DFT results

In the lab, InF3 (R-3c) shows a band gap of 8.2 eV. At the DFT-HSE06 level, indium fluoride [R-3c] (relaxed from R-3c) shows a calculated band gap of 6.38 eV. According to HSEsol, Hg2STe [R3m] has a calculated band gap of 0.00 eV. At the DFT-HSE06 level, GaCuAsCl [I2_12_12_1] (remark: doubtful: the step to a band edge, which was taken from another method's bands, may not hold here) shows a calculated band gap of 1.24 eV. According to DFT-PBE, a nanosheet of BiSbSe3 (biaxial strain ε_∥ = +1%) has an energy relative to the unstrained cell of 1.352 meV/atom and a mean in-plane stress, positive in tension of 0.822 N/m. At the HSE06@PBE level, orthorhombic potassium niobate shows a calculated smallest direct gap of 4.628 eV. At the PET-OMAD-S (machine-learned potential) level, tungsten niobium silicide (W3NbSi8) [P2/m] (remark: without LO-TO splitting) shows a highest zone-center phonon of 401 cm-1. According to DFT-PBEsol, Ti3Mo3Al2C4 [P-3m1] (remark: doubtful: the average over energy may be far from the value at the Fermi level itself, and can even change the other way) has a density of states within about 0.4 eV of the Fermi level of 0.441 states/eV per atom. At the DFT-PBE level, SrPtZn [Ima2] (+1.6% biaxial strain in the (001) plane) shows a density of states within about 0.2 eV of the Fermi level of 0.417 states/eV per atom, an energy relative to the unstrained cell of 3.328 meV/atom and a mean in-plane stress, positive in tension of 1.644 GPa. According to DFT-PBE, cesium strontium arsenide (Cs5Sr2As3) [I4/mmm] (+0.75% (100) biaxial strain) has a volume of 43.8 Å³/atom. At the HSE06@PBE level, ordered Ge0.5Si0.5O2 [P2_1] (same cell size and shape as SnSiO4) shows a calculated band gap of 5.81 eV. According to SevenNet-0 (machine-learned potential), lithium phosphide [P6/mmm] (remark: without LO-TO splitting) has a highest zone-center phonon of 475 cm-1. According to DFT-PBE, a nanosheet of ordered Bi2Se0.5Te2.5 (uniaxial ε = +2% along the shortest lattice translation) (remark: doubtful) has an electron affinity of 4.81 eV.